Simulation summary

formula, theory, C-C distance in the transition state (breaking bond) [Å], magnitude of the transition state's imaginary frequency (rigid slab) [cm-1], net Bader charge on the adsorbate in the transition state [e], zero-point correction to the forward barrier [eV]
the reaction C2H5* → CH3* + CH2* on Rh(100), rev-vdW-DF2, 1.97, 534, -0.17, -0.07
CH2C(CH2)NCCH2* → CH2CNCCH2* + CH2* on Co/Si-terminated CoSi2(110), rev-vdW-DF2, 2.17, 266, -2.44, -0.11
"CH3CH_ads → CH3_ads + CH_ads on ScSi(010) (Sc/Si-term., c < a < b)", rev-vdW-DF2, 2.16, 387, -1.61, -0.09
isomerization of the cyclic adsorbate cyclo[CCCHCHCH]* to ring-opened CCHCHCHC* on Pt(111), rev-vdW-DF2, 1.90, 403, -0.23, -0.07